crystal, space group, case, functional, remark, result
Nb1 O4 Ru1, "Cmmm, no. 65", -, DFT-PBE, -, largest Nb–ligand distance in the first coordination shell 2.017 Å
N2 Ta1 W1, "Pmm2, no. 25", Pmm2 order with 17% unlike pairs, DFT-PBEsol, -, mass density 15.78 g/cm^3; mean distance to the closest neighbouring atom 2.191 Å; length of lattice vector a 2.866 Å; lattice parameter b 2.883 Å; unit-cell parameter c 15.01 Å
As1 Ga1 In1 N1, "P3m1, no. 156", -, MACE-MPA-0 (machine-learned potential), -, V/N 19.5 Å³/atom
Pt2InP, Pmn21, -, DFT-PBEsol, -, DOS within ~0.2 eV of EF 0.311 states/eV per atom
Cd4 Hg2 S1 Se5, "P3m1, no. 156", +0.8% biaxial strain in the (11-20) plane, PET-OMAD-S (machine-learned potential), -, V/N 28.0 Å³/atom
2H-AgInO2, P63/mmc, -1% biaxial strain in the (0001) plane, DFT-PBE, -, out-of-plane strain normal to (0001) 0.534 %
W2Sn2S7Se, Pm, -, LAK, doubtful: it includes the strain energy of another functional's geometry, formation energy from the elements -0.29 eV atom⁻¹
zinc-blende CdS, F-43m, "+2% uniaxial strain along [111], other dimensions held", DFT-PBE, -, mean distance to the closest neighbouring atom 2.576 Å; smallest first-neighbour distance of sulfur 2.576 Å; largest S–ligand distance in the first coordination shell 2.587 Å